{"compound": "Ga2 Ni3 Y1", "space_group": "P6/mmm", "method": "r2SCAN meta-GGA", "plasma frequency [eV]": 4.0, "Fermi-surface rms of the electron group velocity [×10⁶ m/s]": 0.44, "Fermi-level density of states g(E_F) summed over spin [per eV per atom]": 0.46, "total e–ph coupling constant": 0.30, "electron-phonon coupling parameter for transport": 0.31, "λ_tr-weighted median phonon energy [meV]": 15}
{"compound": "Ba1 Zn5", "space_group": "Cmcm", "method": "r2SCAN meta-GGA", "plasma frequency [eV]": 3.9, "Fermi-surface rms of the electron group velocity [×10⁶ m/s]": 0.57, "Fermi-level density of states g(E_F) summed over spin [per eV per atom]": 0.36, "total e–ph coupling constant": 0.45, "electron-phonon coupling parameter for transport": 0.44, "λ_tr-weighted median phonon energy [meV]": 12}
{"compound": "half-Heusler CaAuBi", "method": "r2SCAN meta-GGA", "plasma frequency [eV]": 1.7, "Fermi-surface rms of the electron group velocity [×10⁶ m/s]": 0.56, "Fermi-level density of states g(E_F) summed over spin [per eV per atom]": 0.10, "total e–ph coupling constant": 0.09, "electron-phonon coupling parameter for transport": 0.10, "λ_tr-weighted median phonon energy [meV]": 11}
{"compound": "C2 N1 Ti3", "space_group": "Immm", "method": "r2SCAN meta-GGA", "a-axis plasma energy [eV]": 5.4, "ħω_p,b [eV]": 5.7, "ħω_p,c [eV]": 5.1}
{"compound": "Rh1 Y3 Zn2", "space_group": "Cmmm", "method": "r2SCAN meta-GGA", "a-axis plasma energy [eV]": 3.5, "ħω_p,b [eV]": 3.5, "ħω_p,c [eV]": 3.2}
{"compound": "C2 Ni1 Y1", "space_group": "Amm2", "method": "r2SCAN meta-GGA", "plasma frequency [eV]": 3.2, "Fermi-surface rms of the electron group velocity [×10⁶ m/s]": 0.42, "Fermi-level density of states g(E_F) summed over spin [per eV per atom]": 0.26, "total e–ph coupling constant": 0.52, "electron-phonon coupling parameter for transport": 0.65, "λ_tr-weighted median phonon energy [meV]": 21}
{"compound": "N8 Nb1 Ti7", "space_group": "Fm-3m", "method": "r2SCAN meta-GGA", "plasma frequency [eV]": 7.0, "Fermi-surface rms of the electron group velocity [×10⁶ m/s]": 0.67, "ħω_ln [meV]": 28, "coupling-weighted RMS phonon energy [meV]": 36, "λ⟨ω²⟩ [meV²]": 1300, "median phonon energy weighted by α²F(ω)/ω [meV]": 24}
{"compound": "fluorite-type PtSn2", "space_group": "Fm-3m", "method": "PBEsol + spin-orbit coupling", "plasma frequency [eV]": 5.4, "Fermi-surface rms of the electron group velocity [×10⁶ m/s]": 0.85, "ħω_ln [meV]": 9.5, "coupling-weighted RMS phonon energy [meV]": 12, "λ⟨ω²⟩ [meV²]": 48, "median phonon energy weighted by α²F(ω)/ω [meV]": 9.5}
{"compound": "HoPt", "space_group": "Pnma", "method": "r2SCAN meta-GGA", "plasma frequency [eV]": 4.1, "Fermi-surface rms of the electron group velocity [×10⁶ m/s]": 0.51, "Fermi-level density of states g(E_F) summed over spin [per eV per atom]": 0.52, "total e–ph coupling constant": 0.28, "electron-phonon coupling parameter for transport": 0.28, "λ_tr-weighted median phonon energy [meV]": 10}
{"compound": "C2 Nb1 Ta1", "space_group": "P4/mmm", "method": "r2SCAN meta-GGA", "a-axis plasma energy [eV]": 7.9, "ħω_p,c [eV]": 8.0}
{"compound": "Ge4 Li4 Pr3", "space_group": "Immm", "method": "r2SCAN meta-GGA", "plasma frequency [eV]": 2.7, "Fermi-surface rms of the electron group velocity [×10⁶ m/s]": 0.50, "ħω_ln [meV]": 15, "coupling-weighted RMS phonon energy [meV]": 21, "λ⟨ω²⟩ [meV²]": 120, "median phonon energy weighted by α²F(ω)/ω [meV]": 15}
{"compound": "omega-phase zirconium", "method": "r2SCAN meta-GGA", "plasma frequency [eV]": 4.0, "Fermi-surface rms of the electron group velocity [×10⁶ m/s]": 0.41, "Fermi-level density of states g(E_F) summed over spin [per eV per atom]": 0.84, "total e–ph coupling constant": 0.56, "electron-phonon coupling parameter for transport": 0.56, "λ_tr-weighted median phonon energy [meV]": 15, "experiment": "Zr (hcp, P63/mmc): electron–phonon coupling constant = 0.41 (by McMillan's formula, Coulomb pseudopotential taken as 0.13)"}